{"compound": "ferroelectric LiTaO3", "system": "neutral H_i center, 40-atom cell, from the pure elements", "method": "r2SCAN+rVV10", "remark": "doubtful: it includes the strain energy of another functional's geometry", "defect formation enthalpy ΔH_f [eV]": 1.64}
{"compound": "Sc4Se3Te3", "system": "neutral Se_Te center (3-fold site) in a sheet, 20-atom cell, from the pure elements", "method": "GGA-PBE", "defect formation enthalpy ΔH_f [eV]": -0.76}
{"compound": "TeSe5", "space_group": "P1", "system": "neutral Te_i center, 30-atom cell, Te-rich", "method": "GGA-PBE", "remark": "doubtful: it includes the strain energy of another functional's geometry", "defect formation enthalpy ΔH_f [eV]": 2.71}
{"compound": "TiCoGa5", "space_group": "P4/mmm", "system": "neutral Ga_i center, 28-atom cell, from the pure elements", "method": "GGA-PBEsol", "remark": "doubtful: it includes the strain energy of another functional's geometry", "defect formation enthalpy ΔH_f [eV]": 1.91}
{"compound": "Mg3ZnS2Te2", "space_group": "Cmm2", "system": "neutral S_i center, 32-atom cell, from the pure elements", "method": "GGA-PBEsol", "defect formation enthalpy ΔH_f [eV]": 0.13}
{"compound": "SnGe2SiO8", "space_group": "P2", "system": "neutral V_O center (site 4 of 4), 24-atom cell, from the pure elements", "method": "revTPSS", "remark": "doubtful: it includes the strain energy of another functional's geometry", "defect formation enthalpy ΔH_f [eV]": 3.79}
{"compound": "Al7As4Sb3", "space_group": "R3m", "system": "neutral V_Al center (site 2 of 7), 42-atom cell, from the pure elements", "method": "MACE-MPA-0 (machine-learned potential)", "defect formation enthalpy ΔH_f [eV]": 1.78}
{"compound": "SnSi4C5", "space_group": "P3m1", "system": "neutral Si_C center (site 2 of 5), 40-atom cell, from the pure elements", "method": "GGA-PBEsol", "defect formation enthalpy ΔH_f [eV]": 3.48}
{"compound": "AuBe", "space_group": "P213", "system": "neutral Be vacancy, 32-atom cell, Be-rich", "method": "PET-MAD-S 1.6 (machine-learned potential)", "defect formation enthalpy ΔH_f [eV]": 0.77}
{"compound": "Hf2CN", "space_group": "P4/mmm", "system": "neutral N-on-C antisite, 32-atom cell, from the pure elements", "method": "r²SCAN", "defect formation enthalpy ΔH_f [eV]": -1.52}
{"compound": "hexagonal close-packed Zr", "system": "neutral H_i center, 36-atom cell, from the pure elements", "method": "DFT-LDA", "remark": "doubtful: it includes the strain energy of another functional's geometry", "defect formation enthalpy ΔH_f [eV]": -0.77}
{"compound": "α-CsCl", "space_group": "Pm-3m", "system": "neutral F interstitial, 32-atom cell, Cl-rich", "method": "r²SCAN", "defect formation enthalpy ΔH_f [eV]": -0.57}
{"compound": "Hf2ZrSe6", "space_group": "C2/m", "system": "neutral Zr-on-Hf antisite, 27-atom cell, from the pure elements", "method": "rev-vdW-DF2", "remark": "doubtful: it includes the strain energy of another functional's geometry", "defect formation enthalpy ΔH_f [eV]": -0.06}
{"compound": "Nb2Se3Te", "space_group": "P3m1", "system": "neutral Te_Se center (site 2 of 3), under +1% of biaxial strain in the (0001) plane, 24-atom cell, from the pure elements", "method": "optB88-vdW", "remark": "doubtful: it includes the strain energy of another functional's geometry", "defect formation enthalpy ΔH_f [eV]": 0.80}
{"compound": "gahnite (ZnAl2O4)", "system": "neutral V_Zn center, 28-atom cell, from the pure elements", "method": "GGA-PBEsol", "defect formation enthalpy ΔH_f [eV]": 6.51}
{"compound": "orthorhombic PtSi", "system": "neutral V_Si center, 32-atom cell, Pt-rich", "method": "r²SCAN", "defect formation enthalpy ΔH_f [eV]": -0.83}